Simulation summary

Calculations on a (10-10) slab of Ti2WO6 (P-31m) (17.2 Å slab) with HSEsol yield a computed band gap of 0.00 eV. With hybrid DFT (HSE06), we obtain for the (100) surface of RbLiSe (P4/nmm) (16.0 Å film) a computed band gap of 2.97 eV. Calculations on NbSnS3Se (Pm) with r²SCAN-L yield a computed band gap of 0.00 eV. Calculations on a (100) slab of HgNaPS4 (I-4) (15.9 Å slab) with hybrid DFT (HSE06) (remark: doubtful: the cells may differ in a second way, such as a distortion that only some of them made, so their differences needn't come from the stated change) yield a computed band gap of 3.30 eV. Calculations on a (110) slab of ZnRh (Pm-3m) (14.7 Å slab) with DFT (r2SCAN) yield a computed band gap of 0.00 eV. Calculations on Al3MoSc4 (Fmmm) with PBEsol+DMFT yield a computed band gap of 0.00 eV. With hybrid DFT (HSE06), we obtain for a (10-10) slab of In3RuY2 (P63/mmc) (10.0 Å slab) a computed band gap of 0.00 eV. With SOGGA, we obtain for Ga6AlInSe4S4 (Cm) a computed band gap of 1.09 eV.